compound, case, theory, remark, excess energy over the rutile-type (P42/mnm) bulk crystal [meV per cation], "relative energy of the corresponding bulk phase (bulk rutile, P42/mnm, taken as zero) [meV per cation]"
6-cation-layer unsupported (112) slab of anatase TiO₂ (space group I41/amd), bare, PBEsol on r2SCAN+rVV10 geometries, not checked against measurements; these methods wrongly put other TiO2 phases below rutile, 202.7, -63.4